First-principles data

C32H22F2N6NiS4 (space group #2) | r2SCAN+rVV10 | energy above hull: 310 meV/atom | cohesive energy: 5.15 eV/atom | density: 1.63 g/cm³